First-principles data

We ran r2SCAN on ordered In0.5Al0.5P0.5Sb0.5 in Pmm2 and found that its density is 4.504 g/cc, its mean nearest-neighbour distance is 2.568 Å, its unit-cell edge length a is 4.234 Å, its cell length b is 4.266 Å, its lattice parameter c is 12.02 Å and its mean distance between the aluminum site and the 4 closest atoms is 2.498 Å.
We ran HSE06 on zinc-blende cadmium selenide in F-43m (under uniaxial strain of +3% in the [110] direction) and found that its density is 5.437 g/cc, its mean nearest-neighbour distance is 2.662 Å, its shortest Cd–neighbor distance in the first coordination shell is 2.662 Å, its maximum distance from Cd to its first-shell neighbors is 2.676 Å and its avg. transverse strain ε_T is -1.055 %. Experiment gives unstrained CdSe (zinc blende, F-43m) a density of 5.66 g/cm³.